Computed values

| formula | space group | system | theory | result |
|---|---|---|---|---|
| MgZr3Sn3O13 | P63 | interstitial H atom | r²SCAN, against HSE06's band edges | donor ionization energy ΔED from the conduction band edge 0.87 eV; deepest defect level measured from the nearest band edge 0.87 eV; defect formation energy of the +1 hydrogen interstitial at the valence band edge with respect to gaseous H2 -2.71 eV |
| Al6Ge5 | R-3c | interstitial H atom | r²SCAN, against HSE06's band edges | donor ionization energy ΔED from the conduction band edge 0.22 eV; deepest defect level measured from the nearest band edge 0.22 eV; acceptor ionization energy ΔEA from the valence band edge 0.61 eV; E_f(H_i⁺, EF = E_VBM) 0.97 eV |
| RbCaAs | P4/nmm | Ge on the As site | r²SCAN+rVV10, against HSE06's band edges | donor ionization energy ΔED from the conduction band edge 1.51 eV; acceptor ionization energy ΔEA from the valence band edge 1.32 eV; deepest defect level measured from the nearest band edge 0.79 eV |
| AgAlSi2As4 | I-4 | interstitial H atom | r²SCAN, against HSE06's band edges | donor ionization energy ΔED from the conduction band edge 0.59 eV; acceptor ionization energy ΔEA from the valence band edge 0.84 eV; deepest defect level measured from the nearest band edge 0.59 eV; E_f(H_i⁺, EF = E_VBM) 0.96 eV |
| AuTaO3 | C2/m | interstitial H atom | r²SCAN, against HSE06's band edges | donor ionization energy ΔED from the conduction band edge 0.98 eV; acceptor ionization energy ΔEA from the valence band edge 1.64 eV; deepest defect level measured from the nearest band edge 0.98 eV; E_f(H_i⁺, EF = E_VBM) -0.33 eV |
| CuHgBe2InTe5 | C2 | interstitial H | r²SCAN, against HSE06's band edges | donor ionization energy ΔED from the conduction band edge 1.15 eV; acceptor ionization energy ΔEA from the valence band edge 0.51 eV; deepest defect level measured from the nearest band edge 0.51 eV; E_f(H_i⁺, EF = E_VBM) 1.27 eV |
| RaBaAlNbO6 | F-43m | interstitial F | r²SCAN, against HSE06's band edges | donor ionization energy ΔED from the conduction band edge 1.76 eV; acceptor ionization energy ΔEA from the valence band edge 2.74 eV; deepest defect level measured from the nearest band edge 1.76 eV |
| TiGeO4 | Cmcm | O vacancy defect | r²SCAN, against HSE06's band edges | donor ionization energy ΔED from the conduction band edge 0.32 eV |